Calculated properties

compound & symmetry & system & functional & remark & result \\
\hline
Al$_6$TaTi$_5$ & #65 & point defect Al$_{Ti}^{×}$ (next to 8 Al, 1 Ta and 3 Ti), 36 atoms per supercell, pure elements as reference & DFT-LDA & doubtful: it includes the strain energy of another functional's geometry & formation energy 0.3 eV \\
BiSrCsBr$_6$(11$\bar{2}$0) surface & #149 & 11.5-Å-thick slab & DFT (PBEsol) & - & ionization potential 6.5 eV \\
Ga$_4$Co$_3$ & #166 & - & r2SCAN meta-GGA & - & average DOS within approximately ±0.2 eV of the Fermi level 0.691 states/eV per atom \\
SnInMg$_{14}$ & #123 & point defect Ga$_{Mg}$ (site 2 of 5), 1-in-28 replacement & GAM & - & average DOS within approximately ±0.4 eV of the Fermi level 0.409 states/eV per atom \\
IrMg$_3$Ca$_2$ & #194 & - & vdW-DF-cx & - & average DOS within approximately ±0.4 eV of the Fermi level 0.587 states/eV per atom \\
silver dicyanamide (AgC$_2$N$_3$) & #62 & point defect Se$_{C}$ (site 2 of 2), 1-in-16 replacement & DFT (PBEsol) & - & energy of substitution 2.0 eV \\
Al$_2$GaInSb$_4$ & #82 & point defect Pb$_{In}$, 1-in-5 replacement & r2SCAN meta-GGA & doubtful & energy of substitution 1.2 eV \\
In$_2$Pt(311) surface & #225 & 9.6-Å-thick slab & r2SCAN meta-GGA & - & E$_{surf}$ 1.2 J m⁻² \\
PtTi(110) surface & #123 & 17.7-Å-thick slab & SCAN+rVV10 & - & average DOS within approximately ±0.2 eV of the Fermi level 1.108 states/eV per atom \\
half-Heusler PdMgSb(110) surface & - & 19.9-Å-thick slab & r2SCAN meta-GGA & - & work function 4.4 eV \\
SrRh2Ga2 & I4/mmm & (100) surface, 8.6 Å film & DFT-LDA & doubtful & work function 3.9 eV \\
Al$_3$CuRh$_4$ & #47 & point defect Cu$_{Rh}^{×}$ (next to 4 Al and 4 Cu), 32 atoms per supercell, pure elements as reference & r2SCAN meta-GGA & - & formation energy 0.8 eV \\
CdZn$_{23}$S$_4$Se$_{20}$ & #146 & - & HSE06 hybrid DFT & - & computed largest energy gap near the Fermi level 2.424 eV; computed energy of the lowest unoccupied state relative to the highest occupied state 2.424 eV \\
Ga$_2$CaSiN$_4$ & #121 & - & DFT-LDA & - & electron effective mass 0.24 mₑ \\
Rh$_5$NbMg$_4$ & #123 & - & DFT (PBEsol) & - & average DOS within approximately ±0.2 eV of the Fermi level 0.521 states/eV per atom; Voigt–Reuss–Hill shear modulus 62.75 GPa; aggregate Young's modulus Y (VRH) 163.0 GPa; C$_{11}$ 189.6 GPa; C$_{12}$ 110.9 GPa; C$_{13}$ 104.0 GPa \\
Rb2CuAuCl2Br4 & I4/mmm & Te substituting for Br, 1 in 12 & DFT (PBEsol) & - & computed largest energy gap near the Fermi level 0.494 eV; computed energy of the lowest unoccupied state relative to the highest occupied state 0.000 eV \\